{"formula": "LiHg₂InS₄", "sg": "Pmn2₁, orthorhombic", "xc": "r2SCAN+rVV10", "binding energy of a hydrogen-like donor [meV]": 16.7, "orbital radius of a hydrogen-like donor [Å]": 34.5, "static permittivity that screens a point charge": 12.5}
{"formula": "YBi₇O₁₂", "sg": "P1, triclinic", "xc": "r2SCAN", "binding energy of a hydrogen-like donor [meV]": 6.2, "orbital radius of a hydrogen-like donor [Å]": 30.6, "static permittivity that screens a point charge": 38.2}
{"formula": "Mg₅Zn₄O₉", "sg": "P3̄m1, trigonal", "xc": "r2SCAN", "binding energy of a hydrogen-like donor [meV]": 26.25, "orbital radius of a hydrogen-like donor [Å]": 18.2, "static permittivity that screens a point charge": 14.9}
{"formula": "Ag2MgSiTe4", "sg": "I-42m", "xc": "r2SCAN+rVV10", "binding energy of a hydrogen-like donor [meV]": 21.8, "orbital radius of a hydrogen-like donor [Å]": 33.5, "static permittivity that screens a point charge": 9.8}
{"formula": "pyrite-type CdS2", "sg": "Pa-3", "xc": "r2SCAN", "binding energy of a hydrogen-like donor [meV]": 56.0, "orbital radius of a hydrogen-like donor [Å]": 10.1, "static permittivity that screens a point charge": 13.0}
{"formula": "NaGeN", "sg": "P6₃mc, hexagonal", "xc": "r2SCAN", "binding energy of a hydrogen-like donor [meV]": 32.4, "orbital radius of a hydrogen-like donor [Å]": 20.5, "static permittivity that screens a point charge": 10.8}
{"formula": "Li₂AcInSe₄", "sg": "P3₁21, trigonal", "xc": "r2SCAN", "binding energy of a hydrogen-like donor [meV]": 61.7, "orbital radius of a hydrogen-like donor [Å]": 7.8, "static permittivity that screens a point charge": 16.2}
{"formula": "CsRb₃InHf₂ZrSbO₁₂", "sg": "P3m1, trigonal", "xc": "r2SCAN", "binding energy of a hydrogen-like donor [meV]": 50.3, "orbital radius of a hydrogen-like donor [Å]": 9.2, "static permittivity that screens a point charge": 15.0}
{"formula": "KBiSe₂", "sg": "R3̄m, rhombohedral", "xc": "r2SCAN", "binding energy of a hydrogen-like donor [meV]": 5.7, "orbital radius of a hydrogen-like donor [Å]": 42.4, "static permittivity that screens a point charge": 32.0}
{"formula": "Sr₂OF₂", "sg": "P3̄m1, trigonal", "xc": "r2SCAN", "binding energy of a hydrogen-like donor [meV]": 99.23, "orbital radius of a hydrogen-like donor [Å]": 7.4, "static permittivity that screens a point charge": 10.4}
{"formula": "Hg2Cd3Se3S2", "sg": "C222", "xc": "r2SCAN+rVV10", "binding energy of a hydrogen-like donor [meV]": 3.6, "orbital radius of a hydrogen-like donor [Å]": 133.5, "static permittivity that screens a point charge": 14.8}
{"formula": "Cd₅Be₂O₇", "sg": "Cc, monoclinic", "xc": "r2SCAN", "binding energy of a hydrogen-like donor [meV]": 30.2, "orbital radius of a hydrogen-like donor [Å]": 22.2, "static permittivity that screens a point charge": 10.7}
{"formula": "PbAu2O4", "sg": "I41/a", "xc": "r2SCAN", "binding energy of a hydrogen-like donor [meV]": 62.2, "orbital radius of a hydrogen-like donor [Å]": 6.6, "static permittivity that screens a point charge": 18.6}
{"formula": "CaBeSi₂C₃", "sg": "P6₃/mmc, hexagonal", "xc": "r2SCAN", "binding energy of a hydrogen-like donor [meV]": 22.1, "orbital radius of a hydrogen-like donor [Å]": 17.4, "static permittivity that screens a point charge": 18.2}
{"formula": "YScSe₃", "sg": "Fddd, orthorhombic", "xc": "r2SCAN+rVV10", "binding energy of a hydrogen-like donor [meV]": 20.8, "orbital radius of a hydrogen-like donor [Å]": 16.9, "static permittivity that screens a point charge": 20.0}
{"formula": "YCuSe₂", "sg": "P3m1, trigonal", "xc": "r2SCAN", "binding energy of a hydrogen-like donor [meV]": 68.4, "orbital radius of a hydrogen-like donor [Å]": 7.1, "static permittivity that screens a point charge": 14.7}
{"formula": "BaZrSeS₂", "sg": "P4/mbm, tetragonal", "xc": "r2SCAN+rVV10", "binding energy of a hydrogen-like donor [meV]": 1.3, "orbital radius of a hydrogen-like donor [Å]": 73.0, "static permittivity that screens a point charge": 69.3}
{"formula": "langasite-type calcium gallogermanate", "xc": "r2SCAN", "binding energy of a hydrogen-like donor [meV]": 27.0, "orbital radius of a hydrogen-like donor [Å]": 15.2, "static permittivity that screens a point charge": 17.9}
{"formula": "ZnSi3C2N2", "sg": "P-4m2", "xc": "r2SCAN", "binding energy of a hydrogen-like donor [meV]": 66.0, "orbital radius of a hydrogen-like donor [Å]": 11.4, "static permittivity that screens a point charge": 9.5}
{"formula": "Ag₂Hg₂SiTeS₄", "sg": "P2₁, monoclinic", "xc": "r2SCAN", "binding energy of a hydrogen-like donor [meV]": 9.8, "orbital radius of a hydrogen-like donor [Å]": 48.2, "static permittivity that screens a point charge": 15.2}
{"formula": "LiHgZnInSe₂S₂", "sg": "P1, triclinic", "xc": "r2SCAN+rVV10", "binding energy of a hydrogen-like donor [meV]": 19.4, "orbital radius of a hydrogen-like donor [Å]": 33.1, "static permittivity that screens a point charge": 11.2}
{"formula": "CaMgSe₂", "sg": "Fd3̄m, cubic", "xc": "r2SCAN+rVV10", "binding energy of a hydrogen-like donor [meV]": 42.8, "orbital radius of a hydrogen-like donor [Å]": 12.8, "static permittivity that screens a point charge": 13.1}
{"formula": "In₈Ga₃N₁₁", "sg": "Cmc2₁, orthorhombic", "xc": "r2SCAN", "binding energy of a hydrogen-like donor [meV]": 5.8, "orbital radius of a hydrogen-like donor [Å]": 97.4, "static permittivity that screens a point charge": 12.8}
{"formula": "SnGe₁₅Si₈", "sg": "P4̄2m, tetragonal", "xc": "r2SCAN", "binding energy of a hydrogen-like donor [meV]": 7.3, "orbital radius of a hydrogen-like donor [Å]": 67.8, "static permittivity that screens a point charge": 14.5}
{"formula": "LuCuSe2", "sg": "P3m1", "xc": "r2SCAN", "binding energy of a hydrogen-like donor [meV]": 77.7, "orbital radius of a hydrogen-like donor [Å]": 6.1, "static permittivity that screens a point charge": 15.0}
{"formula": "cadmium aluminate (CdAl₂O₄)", "sg": "Pnma, orthorhombic", "xc": "r2SCAN", "binding energy of a hydrogen-like donor [meV]": 37.9, "orbital radius of a hydrogen-like donor [Å]": 14.8, "static permittivity that screens a point charge": 12.7}
{"formula": "Mg2In3As3Te2", "sg": "Imm2", "xc": "r2SCAN+rVV10", "binding energy of a hydrogen-like donor [meV]": 9.8, "orbital radius of a hydrogen-like donor [Å]": 65.1, "static permittivity that screens a point charge": 11.3}
{"formula": "NaDySe₂", "sg": "R3̄m, rhombohedral", "xc": "r2SCAN+rVV10", "binding energy of a hydrogen-like donor [meV]": 64.79, "orbital radius of a hydrogen-like donor [Å]": 8.8, "static permittivity that screens a point charge": 12.7}
{"formula": "tin disulfide (SnS₂)", "sg": "Fd3̄m, cubic", "xc": "r2SCAN+rVV10", "binding energy of a hydrogen-like donor [meV]": 44.3, "orbital radius of a hydrogen-like donor [Å]": 13.0, "static permittivity that screens a point charge": 12.5}
{"formula": "langasite-type strontium gallium germanate", "xc": "PBEsol", "binding energy of a hydrogen-like donor [meV]": 44.7, "orbital radius of a hydrogen-like donor [Å]": 13.1, "static permittivity that screens a point charge": 12.4}
{"formula": "Ag2In2Te3S", "sg": "C2", "xc": "r2SCAN+rVV10", "binding energy of a hydrogen-like donor [meV]": 7.8, "orbital radius of a hydrogen-like donor [Å]": 77.1, "static permittivity that screens a point charge": 11.9}
{"formula": "cadmium telluride (CdTe)", "sg": "P6₄22, hexagonal", "xc": "r2SCAN+rVV10", "binding energy of a hydrogen-like donor [meV]": 3.2, "orbital radius of a hydrogen-like donor [Å]": 125.4, "static permittivity that screens a point charge": 17.8}